DFT results

According to r2SCAN, neutral I on the Ca site (ICa) (next to 2 Bi, 2 I and 2 Te) in Ca₄BiTe₂I in I4/mmm, #139 (32-atom cell) has a computed maximum gap around the Fermi energy of 1.335 eV and a computed energy of the lowest unoccupied state relative to the highest occupied state of 0.000 eV.
At the DD-RSH-CAM level, HfTiSnS₆ in P3m1, #156 shows a computed maximum gap around the Fermi energy of 1.467 eV and a computed energy of the lowest unoccupied state relative to the highest occupied state of 1.467 eV.
At the r2SCAN level, La₃ScO₆ in R3̄, #148 shows a computed maximum gap around the Fermi energy of 4.517 eV and a computed energy of the lowest unoccupied state relative to the highest occupied state of 4.517 eV.
According to PBEsol, Zr₃SnO₈ in P4̄3m, #215 has a computed maximum gap around the Fermi energy of 3.994 eV and a computed energy of the lowest unoccupied state relative to the highest occupied state of 3.994 eV.
At the LDA level, KHgC₃N₃S₃ in P2₁/m, #11 shows a computed maximum gap around the Fermi energy of 1.931 eV and a computed energy of the lowest unoccupied state relative to the highest occupied state of 1.931 eV.
According to mBJ, ordered ZnSn₀.₅Si₀.₅N₂ in I4̄, #82 has a computed maximum gap around the Fermi energy of 2.431 eV and a computed energy of the lowest unoccupied state relative to the highest occupied state of 2.431 eV.
At the LAK level, CsMg₄As₃ in P4/mmm, #123 shows a computed maximum gap around the Fermi energy of 1.830 eV and a computed energy of the lowest unoccupied state relative to the highest occupied state of 1.830 eV.
At the HSE06 level, CaH₄SeO₆ in C2/c, #15 shows a computed maximum gap around the Fermi energy of 6.420 eV and a computed energy of the lowest unoccupied state relative to the highest occupied state of 6.420 eV.
At the r2SCAN+rVV10 level, Re incorporated on the Mg sublattice (ReMg) in MgC₂ in P4₂/mnm, #136 (1 in 16) shows a computed maximum gap around the Fermi energy of 1.094 eV and a computed energy of the lowest unoccupied state relative to the highest occupied state of 1.094 eV.
At the HSE06 level, the neutral Te vacancy (VTe) (site 1 of 4) in MgBeCd₂Te₄ in Cm, #8 (48-atom cell) shows a computed maximum gap around the Fermi energy of 2.286 eV and a computed energy of the lowest unoccupied state relative to the highest occupied state of 2.286 eV.
At the HSE06 level, N incorporated on the O sublattice (NO) (site 1 of 3) in åkermanite-type Sr₂CuSi₂O₇ (3.57% N) shows a computed maximum gap around the Fermi energy of 2.218 eV, a computed energy of the lowest unoccupied state relative to the highest occupied state of 2.218 eV, a net spin magnetic moment per cell of 5 μB and a largest local spin magnetic moment μ_spin of 0.789 μB.
At the HISS level, P incorporated on the O sublattice (PO) (5-fold site) in Ba₂LaNbO₆ in C2/m, #12 (1 in 24) (remark: doubtful) shows a computed maximum gap around the Fermi energy of 1.912 eV.